NiSn2F6 (P-3) by r²SCAN+U+rVV10 → mh* (ab plane) 15 mₑ, hole effective mass along c 2.0 mₑ
C2H6TeI2 (C2/c, no. 15) by r²SCAN+rVV10 → hole effective mass at 4° from [101] 0.15 mₑ, hole effective mass at 4° from [10−1] 6.1 mₑ, hole eff. mass (b direction) 30 mₑ
KAl3Si3O12H2 (Cc, no. 9) by DFT-r2SCAN → mh* along a 8.5 mₑ, hole eff. mass (b direction) 29 mₑ
TiHSeBr (R3m, no. 160) by r²SCAN+rVV10 → mh* (ab plane) 0.87 mₑ, hole effective mass along c 1.3 mₑ
HgCr(SeO4)2 (C2/m) by DFT-r2SCAN → hole effective mass at 2 degrees from the crystallographic c direction 1.2 mₑ, hole effective mass at 2° from the normal to the bc plane 3.6 mₑ, hole eff. mass (b direction) 7.6 mₑ
VAuSe2 (P6_3/mmc, no. 194) by DFT-r2SCAN → mh* (ab plane) 2.8 mₑ, hole effective mass along c 8.4 mₑ
C14H15NO4 (P-1, no. 2) by r²SCAN+rVV10 → hole effective mass at 11° from [1−10] 1.8 mₑ, hole effective mass at 9° from [110] 3.3 mₑ
NbTl2CsBr8 (P2/m, no. 10) by r²SCAN+rVV10 → hole effective mass at 2 degrees from the crystallographic c direction 0.51 mₑ, hole eff. mass (b direction) 0.75 mₑ, hole effective mass at 2° from the normal to the bc plane 20 mₑ
Rb3SbO4 (I-42m, no. 121) by r²SCAN+rVV10 → mh* (ab plane) 8.4 mₑ, hole effective mass along c 3.5 mₑ
Rb3NaZn2F8 (P-3m1) by DFT-r2SCAN → mh* (ab plane) 10 mₑ
AlMgGd3S7 (P6_3, no. 173) by DFT-r2SCAN → mh* (ab plane) 0.95 mₑ, hole effective mass along c 1.7 mₑ
LaCaPS (R3m, no. 160) by r²SCAN+rVV10 → mh* (ab plane) 1.1 mₑ, hole effective mass along c 1.1 mₑ